Calculations on a nickel-for-lithium substitution (Ni_Li) in Li2Na2P2Sr (space group R-3m) (sublattice concentration 1/14) with PBEsol yield a net spin moment of the cell of 1 μB and a largest spin moment on one atom of 0.542 μB.
Calculations on a neutral vacancy on the boron sublattice (V_B) in B2BaGa2O7 (space group Cmcm) (24-atom supercell) with PBEsol+SOC yield a net spin moment of the cell of 2.999 μB, a largest spin moment on one atom of 0.799 μB and a largest orbital moment on one atom, in size of 0.002 μB.